Calculated properties

2H-AuAlO2 (P63/mmc), (11-20) surface, 7.3 Å film; PBE; ionization potential (IP): 4.8 eV